Calculated properties

With DFT (PBEsol), we obtain for Ru (Fm-3m) (in hydrostatic tension) (remark: past the first instability in r2SCAN) a hydrostatic tensile stress (at 4% mean linear strain) of 30.1 GPa, a hydrostatic tensile stress (at 6% mean linear strain) of 38.9 GPa, a hydrostatic tensile stress (at 8% mean linear strain) of 44.7 GPa, a hydrostatic tensile stress (at 10% mean linear strain) of 48.2 GPa, a hydrostatic tensile stress (at 12% mean linear strain) of 49.9 GPa and a hydrostatic tensile stress (at 14% mean linear strain) of 50.3 GPa.